Simulation summary

r²SCAN run on tetragonal Mg2Au3Bi in P4/mmm finished: unscreened plasma frequency = 6.91 eV, RMS Fermi velocity = 10.1 ×10⁵ m/s, bulk resistivity × electron mean free path = 10.8 ×10⁻¹⁶ Ω m², minimum plasma frequency = 6.38 eV, max. plasma freq. = 7.16 eV, resistivity–mean free path product along the best axis = 10.2 ×10⁻¹⁶ Ω m²
r²SCAN run on cubic CaFeAl3 in Pm-3m finished: unscreened plasma frequency = 2.01 eV, RMS Fermi velocity = 3.67 ×10⁵ m/s, bulk resistivity × electron mean free path = 48.0 ×10⁻¹⁶ Ω m², spin polarization of the current = 84 %
r²SCAN run on Fr4Pa3Si4O17 in C2/m finished: unscreened plasma frequency = 0.12 eV, RMS Fermi velocity = 0.14 ×10⁵ m/s, bulk resistivity × electron mean free path = 495 ×10⁻¹⁶ Ω m², minimum plasma frequency = 0.06 eV, max. plasma freq. = 0.19 eV, resistivity–mean free path product along the best axis = 217 ×10⁻¹⁶ Ω m²
r²SCAN run on monoclinic Zr2MnGe2 in C2/m finished: unscreened plasma frequency = 1.77 eV, RMS Fermi velocity = 2.08 ×10⁵ m/s, bulk resistivity × electron mean free path = 36.2 ×10⁻¹⁶ Ω m², minimum plasma frequency = 1.66 eV, max. plasma freq. = 1.89 eV, resistivity–mean free path product along the best axis = 31.2 ×10⁻¹⁶ Ω m²
r²SCAN run on tetragonal CaMg2Pd9 in P4/mmm finished: unscreened plasma frequency = 4.73 eV, RMS Fermi velocity = 4.00 ×10⁵ m/s, bulk resistivity × electron mean free path = 11.3 ×10⁻¹⁶ Ω m², minimum plasma frequency = 4.20 eV, max. plasma freq. = 4.97 eV, resistivity–mean free path product along the best axis = 10.3 ×10⁻¹⁶ Ω m²
r²SCAN run on orthorhombic Ta4Cr3Fe in Pmmm finished: unscreened plasma frequency = 4.74 eV, RMS Fermi velocity = 4.54 ×10⁵ m/s, bulk resistivity × electron mean free path = 11.1 ×10⁻¹⁶ Ω m², minimum plasma frequency = 4.24 eV, max. plasma freq. = 5.31 eV, resistivity–mean free path product along the best axis = 8.75 ×10⁻¹⁶ Ω m²
r²SCAN run on tetragonal RhCu4Zn5 in P4/mmm finished: unscreened plasma frequency = 6.93 eV, RMS Fermi velocity = 9.55 ×10⁵ m/s, bulk resistivity × electron mean free path = 10.4 ×10⁻¹⁶ Ω m², minimum plasma frequency = 5.47 eV, max. plasma freq. = 7.56 eV, resistivity–mean free path product along the best axis = 8.84 ×10⁻¹⁶ Ω m²
r²SCAN run on hexagonal Dy2RhSi3 in P63/mmc finished: unscreened plasma frequency = 2.76 eV, RMS Fermi velocity = 4.79 ×10⁵ m/s, bulk resistivity × electron mean free path = 33.5 ×10⁻¹⁶ Ω m², minimum plasma frequency = 2.70 eV, max. plasma freq. = 2.79 eV, resistivity–mean free path product along the best axis = 30.9 ×10⁻¹⁶ Ω m²
r²SCAN run on orthorhombic TaVW in Imma finished: unscreened plasma frequency = 4.34 eV, RMS Fermi velocity = 5.11 ×10⁵ m/s, bulk resistivity × electron mean free path = 15.0 ×10⁻¹⁶ Ω m², minimum plasma frequency = 4.05 eV, max. plasma freq. = 4.63 eV, resistivity–mean free path product along the best axis = 14.1 ×10⁻¹⁶ Ω m²
r²SCAN run on TiCoPdSn in I-4m2 finished: unscreened plasma frequency = 2.52 eV, RMS Fermi velocity = 3.01 ×10⁵ m/s, bulk resistivity × electron mean free path = 26.0 ×10⁻¹⁶ Ω m², minimum plasma frequency = 2.34 eV, max. plasma freq. = 2.86 eV, resistivity–mean free path product along the best axis = 16.3 ×10⁻¹⁶ Ω m²
r²SCAN run on monoclinic EuThGe2O7 in C2 finished: unscreened plasma frequency = 0.53 eV, RMS Fermi velocity = 1.27 ×10⁵ m/s, bulk resistivity × electron mean free path = 468 ×10⁻¹⁶ Ω m², minimum plasma frequency = 0.52 eV, max. plasma freq. = 0.56 eV, resistivity–mean free path product along the best axis = 428 ×10⁻¹⁶ Ω m²
r²SCAN run on monoclinic VMoNi4 in C2/m finished: unscreened plasma frequency = 5.02 eV, RMS Fermi velocity = 4.02 ×10⁵ m/s, bulk resistivity × electron mean free path = 8.26 ×10⁻¹⁶ Ω m², minimum plasma frequency = 3.40 eV, max. plasma freq. = 5.96 eV, resistivity–mean free path product along the best axis = 6.23 ×10⁻¹⁶ Ω m²
r²SCAN run on monoclinic Co2Al9 in P21/c finished: unscreened plasma frequency = 3.14 eV, RMS Fermi velocity = 4.81 ×10⁵ m/s, bulk resistivity × electron mean free path = 26.4 ×10⁻¹⁶ Ω m², minimum plasma frequency = 2.41 eV, max. plasma freq. = 3.85 eV, resistivity–mean free path product along the best axis = 18.4 ×10⁻¹⁶ Ω m²
r²SCAN run on cubic La7Sb in Fm-3m finished: unscreened plasma frequency = 3.06 eV, RMS Fermi velocity = 3.84 ×10⁵ m/s, bulk resistivity × electron mean free path = 21.6 ×10⁻¹⁶ Ω m²
r²SCAN run on tetragonal Ti3TaRu4 in I4/mmm finished: unscreened plasma frequency = 4.45 eV, RMS Fermi velocity = 6.25 ×10⁵ m/s, bulk resistivity × electron mean free path = 15.9 ×10⁻¹⁶ Ω m², minimum plasma frequency = 4.42 eV, max. plasma freq. = 4.51 eV, resistivity–mean free path product along the best axis = 15.9 ×10⁻¹⁶ Ω m²
r²SCAN run on tetragonal Pd12Au3Sb in P4/mmm finished: unscreened plasma frequency = 4.15 eV, RMS Fermi velocity = 3.24 ×10⁵ m/s, bulk resistivity × electron mean free path = 11.4 ×10⁻¹⁶ Ω m², minimum plasma frequency = 3.97 eV, max. plasma freq. = 4.23 eV, resistivity–mean free path product along the best axis = 11.1 ×10⁻¹⁶ Ω m²
r²SCAN run on orthorhombic Rb3GaPb4 in Pmmn finished: unscreened plasma frequency = 2.62 eV, RMS Fermi velocity = 5.90 ×10⁵ m/s, bulk resistivity × electron mean free path = 43.5 ×10⁻¹⁶ Ω m², minimum plasma frequency = 0.51 eV, max. plasma freq. = 3.66 eV, resistivity–mean free path product along the best axis = 21.2 ×10⁻¹⁶ Ω m²
r²SCAN run on tetragonal Ba2AuGa3Ge4 in P-4m2 finished: unscreened plasma frequency = 4.62 eV, RMS Fermi velocity = 7.37 ×10⁵ m/s, bulk resistivity × electron mean free path = 19.8 ×10⁻¹⁶ Ω m², minimum plasma frequency = 1.49 eV, max. plasma freq. = 5.55 eV, resistivity–mean free path product along the best axis = 14.1 ×10⁻¹⁶ Ω m²
r²SCAN run on monoclinic CrNiB in C2/m finished: unscreened plasma frequency = 2.30 eV, RMS Fermi velocity = 2.07 ×10⁵ m/s, bulk resistivity × electron mean free path = 20.9 ×10⁻¹⁶ Ω m², minimum plasma frequency = 1.48 eV, max. plasma freq. = 2.66 eV, resistivity–mean free path product along the best axis = 15.7 ×10⁻¹⁶ Ω m²
r2SCAN+U run on TlCu2ZrF8 in C2/m finished: unscreened plasma frequency = 0.25 eV, RMS Fermi velocity = 0.41 ×10⁵ m/s, bulk resistivity × electron mean free path = 357 ×10⁻¹⁶ Ω m², minimum plasma frequency = 0.17 eV, max. plasma freq. = 0.33 eV, resistivity–mean free path product along the best axis = 221 ×10⁻¹⁶ Ω m²
r²SCAN run on monoclinic MnRuP in P21/c finished: unscreened plasma frequency = 1.72 eV, RMS Fermi velocity = 1.50 ×10⁵ m/s, bulk resistivity × electron mean free path = 27.8 ×10⁻¹⁶ Ω m², minimum plasma frequency = 1.53 eV, max. plasma freq. = 1.89 eV, resistivity–mean free path product along the best axis = 22.7 ×10⁻¹⁶ Ω m²
r²SCAN run on orthorhombic InGa5 in Cmmm finished: unscreened plasma frequency = 10.63 eV, RMS Fermi velocity = 15.3 ×10⁵ m/s, bulk resistivity × electron mean free path = 6.89 ×10⁻¹⁶ Ω m², minimum plasma frequency = 10.25 eV, max. plasma freq. = 10.92 eV, resistivity–mean free path product along the best axis = 6.62 ×10⁻¹⁶ Ω m²
r²SCAN run on tetragonal Ti4PdCu in P4/mmm finished: unscreened plasma frequency = 3.19 eV, RMS Fermi velocity = 3.88 ×10⁵ m/s, bulk resistivity × electron mean free path = 19.5 ×10⁻¹⁶ Ω m², minimum plasma frequency = 2.71 eV, max. plasma freq. = 3.41 eV, resistivity–mean free path product along the best axis = 16.8 ×10⁻¹⁶ Ω m²
r2SCAN+rVV10 run on SrAs2 in P21/m finished: unscreened plasma frequency = 0.74 eV, RMS Fermi velocity = 3.50 ×10⁵ m/s, bulk resistivity × electron mean free path = 344 ×10⁻¹⁶ Ω m², minimum plasma frequency = 0.56 eV, max. plasma freq. = 0.92 eV, resistivity–mean free path product along the best axis = 257 ×10⁻¹⁶ Ω m²
r²SCAN run on cubic ordered Zr0.5Ti0.5Cr2 in F-43m finished: unscreened plasma frequency = 1.90 eV, RMS Fermi velocity = 2.23 ×10⁵ m/s, bulk resistivity × electron mean free path = 31.7 ×10⁻¹⁶ Ω m²
r²SCAN run on Y3Au4Si2 in C2/m finished: unscreened plasma frequency = 3.29 eV, RMS Fermi velocity = 5.68 ×10⁵ m/s, bulk resistivity × electron mean free path = 29.1 ×10⁻¹⁶ Ω m², minimum plasma frequency = 2.63 eV, max. plasma freq. = 3.59 eV, resistivity–mean free path product along the best axis = 25.6 ×10⁻¹⁶ Ω m²
r²SCAN run on monoclinic Rh3Pt4Zn2 in C2/m finished: unscreened plasma frequency = 2.89 eV, RMS Fermi velocity = 2.15 ×10⁵ m/s, bulk resistivity × electron mean free path = 14.6 ×10⁻¹⁶ Ω m², minimum plasma frequency = 2.39 eV, max. plasma freq. = 3.24 eV, resistivity–mean free path product along the best axis = 12.2 ×10⁻¹⁶ Ω m²
r²SCAN run on CoNiPt2 in Cmmm finished: unscreened plasma frequency = 6.22 eV, RMS Fermi velocity = 5.33 ×10⁵ m/s, bulk resistivity × electron mean free path = 8.13 ×10⁻¹⁶ Ω m², minimum plasma frequency = 5.80 eV, max. plasma freq. = 6.85 eV, resistivity–mean free path product along the best axis = 6.15 ×10⁻¹⁶ Ω m²
r²SCAN run on orthorhombic Sr2PtZn3 in Fmmm finished: unscreened plasma frequency = 4.68 eV, RMS Fermi velocity = 6.77 ×10⁵ m/s, bulk resistivity × electron mean free path = 16.9 ×10⁻¹⁶ Ω m², minimum plasma frequency = 3.28 eV, max. plasma freq. = 5.25 eV, resistivity–mean free path product along the best axis = 13.8 ×10⁻¹⁶ Ω m²
r²SCAN run on trigonal Hf3Rh2Ir in P-3m1 finished: unscreened plasma frequency = 5.28 eV, RMS Fermi velocity = 4.73 ×10⁵ m/s, bulk resistivity × electron mean free path = 8.92 ×10⁻¹⁶ Ω m², minimum plasma frequency = 5.14 eV, max. plasma freq. = 5.55 eV, resistivity–mean free path product along the best axis = 8.22 ×10⁻¹⁶ Ω m²
r²SCAN run on orthorhombic ScZr2Au3 in Cmmm finished: unscreened plasma frequency = 2.83 eV, RMS Fermi velocity = 3.13 ×10⁵ m/s, bulk resistivity × electron mean free path = 20.9 ×10⁻¹⁶ Ω m², minimum plasma frequency = 2.30 eV, max. plasma freq. = 3.12 eV, resistivity–mean free path product along the best axis = 17.3 ×10⁻¹⁶ Ω m²
r²SCAN run on orthorhombic ordered ScSb0.75As0.25 in Cmmm finished: unscreened plasma frequency = 2.32 eV, RMS Fermi velocity = 5.96 ×10⁵ m/s, bulk resistivity × electron mean free path = 56.4 ×10⁻¹⁶ Ω m², minimum plasma frequency = 2.15 eV, max. plasma freq. = 2.55 eV, resistivity–mean free path product along the best axis = 47.0 ×10⁻¹⁶ Ω m²